compound, functional, result
"Σ9(221) Cu with C_i at GB sites 1 and 3, C_Cu at the loose GB site and S_Cu at the tight GB site", r2SCAN, segregation energy per defect -0.879 eV; boundary energy -2.07 J/m²; excess volume 2.27 Å; specific resistance 2.147 fΩ m²
"oxygen on a monolayer of Ru on Pt(111), after 300 L of O2 at 450 K", kinetic Monte Carlo on r2SCAN (VASP), oxygen coverage 0.84 ML